DFT results

According to r2SCAN+rVV10, a substrate-free HfO2 film with a thickness of 8 cation layers, cut parallel to the (101) plane of the polar Pca21 crystal (in-plane lattice biaxially strained by -1.5%, c is the polar axis, negative face decorated with H⁺ and positive face with OH⁻, each at 1 per 35 Å²) (remark: the same calculation in HSE06 missed its lab check; sensitive to the arrangement of H; the k-mesh can miss a band edge) has an ionization energy from the bulk VBM at the positive polar surface of 6.39 eV and an E_vac − E_VBM(bulk) at the negative polar surface of 6.27 eV. At the r2SCAN+rVV10 level, a substrate-free ZrO2 film with a thickness of 5 cation layers, cut parallel to the (111) plane of the polar Pca21 crystal (c-axis polarization, per 46 Å² cell: 1 extra F⁻ on the positive side, 1 extra H⁺ on the negative side) (remark: not checked against measurements; sensitive to the arrangement of H; the k-mesh can miss a band edge) shows an ionisation energy EI on the P+ side of 7.40 eV, an ionization potential of the negatively polarized surface of 6.27 eV, an E_vac − E_CBM at the positive polar face of 3.14 eV, an EA (negative polar face) of 2.01 eV and a calculated bandgap energy (counting any surface states) of 4.3 eV. At the one-shot HSE06 on r2SCAN+rVV10 orbitals and geometries level, a free-standing (100) film of 6 cation layers cut from antipolar orthorhombic (Pbca) Hf0.5Zr0.5O2 (indexed on a 10.0 × 5.2 × 5.1 Å cell, Hf and Zr in alternate planes, with 1 H2O taken up on each face per 27 Å² cell) (remark: this method missed its lab check; sensitive to the arrangement of H; the k-mesh can miss a band edge) shows a bulk-referenced ionization potential (average of the two surfaces) of 7.73 eV.